Computed values

## gas-phase reaction YCp2(iBu) → YCp2 + iBu
a collision-limit estimate on ωB97M(2)//PBE0-D3(BJ) results
remark: not checked against measurements
upper-limit estimate of log10(k∞ / s⁻¹) at T = 200 °C: -10.4
upper-limit estimate of log10(k∞ / s⁻¹) at T = 300 °C: -4.9
upper-limit estimate of log10(k∞ / s⁻¹) at T = 400 °C: -1.0

## AsGaIn≡As• near Al2O3 on As-terminated In0.5Ga0.5As(001), 1.3 Å into the In0.5Ga0.5As from interface 1, the upper As-terminated (001) face of In0.5Ga0.5As against Al2O3, total charge +1, reaction: As-H + H on an anion → bare As + H2
HSE06 + transition-state theory with a kT/h prefactor results
remark: one path at one site in one model; not checked against measurements
log10 of the ZPE-corrected reverse rate constant in s⁻¹ at 125 °C: -1.4
log10 of the ZPE-corrected reverse rate constant in s⁻¹ at 400 °C: 4.6

## w-Al0.75Sc0.25N with Zn at 6.25% of the metal sites and charge-balancing vacancies at 2.08% of the N sites, 0 GPa, one Al33Sc12Zn3N47 quasirandom supercell, spatially uniform +P to −P switching through P6_3/mmc
DFT-r2SCAN results
c-axis spontaneous polarization, half the polarization change on switching: 114.3 μC/cm2

## gaseous bis(1-dimethylamino-2-methyl-2-propoxo)germanium (Ge(dmamp)2), C atom (bonded to 3 H and C; the lower in binding energy of 2 such; one of 2 alike), molecule in isolation
r²SCAN ΔSCF on r²SCAN+rVV10 geometries results
EB(C 1s) (E_vac = 0, calibrated to one experimental line): 289.67 eV
C 1s core-level shift with respect to C bound to 4 H atoms in gaseous CH4: -1.17 eV
C 1s initial-state shift vs. C bound to 4 H in CH4(g): -0.16 eV
screening term in ΔEB(C 1s) relative to C bound to 4 H in CH4(g): -1.01 eV

## a-HfO2 (6.7 OH/nm²), reaction O-H* + HfCp2Cl2 → O-Hf(C5H5)Cl2* + CpH (HfCp2Cl2 = dichlorobis(cyclopentadienyl)hafnium) at a full inhibitor layer of aniline (bound by aniline + OH* → C6H6N* + H2O; 4.2 per nm²), less one molecule per cell,, at a gas pressure of 10 Pa, in a 1.19 nm² simulation cell
transition-state theory on HSE06-D3(BJ)//r²SCAN+rVV10 results
remark: not checked against measurements; from a constrained structure, not a true saddle; one patch of a glass that a learned potential made; with estimated vibrations
log10 of the rate constant from the adsorbed state in s⁻¹ at 250 °C: -13.0

## monoclinic HfO2(010) sandwiched between TiN(001) electrodes with an excess of 7.5 O atoms/nm², Hf atom (bonded to 7 O at 2.01 to 2.23 Å; 3.4 Å from the defect's centre; 3.7 Å into the monoclinic HfO2(010) from the electrode's outer plane) at La on Hf's site (3.0 Å into the monoclinic HfO2(010) from the electrode's outer plane) in a stack
r²SCAN ΔSCF results
remark: atoms' shifts narrowly missed their lab check; one small model of the interface; includes a wider rearrangement of the stack; the oxide's binding energies are probably too high
Hf 4f chemical shift with respect to HfF4 vapour (solid's binding energy from the Fermi level, vapour's from the vacuum level): -9.54 eV

## V_O defect in the interface region of a-Al2O3 on a-InGa3Zn2O8, 0.8 Å into the a-InGa3Zn2O8 from interface 2
HISS results
remark: one site in one model; shallow levels aren't counted; a lower structure may be missing
charge state stable throughout the band gap of amorphous InGa3Zn2O8: 2 e

## amorphous InGaZnO4 with a low mass density of 5.53 g cm⁻³, O atom (bonded to 1 In, 2 Ga and 1 Zn; 2.96 Å from the defect) at interstitial H (charge -1; as a hydroxyl; nearest metals Ga at 2.3 Å, Ga at 2.4 Å, Ga at 3.0 Å, Ga at 3.0 Å and Ga at 3.1 Å)
DFT-r2SCAN results
remark: such values missed their lab check; a learned potential made the glass; metals trap two of the electrons, and in HSE06 such forms are almost never as stable as charge +1; includes a lasting rearrangement of the glass
¹⁷O quadrupolar coupling constant C_Q: 3.17 MHz
η (EFG): 0.51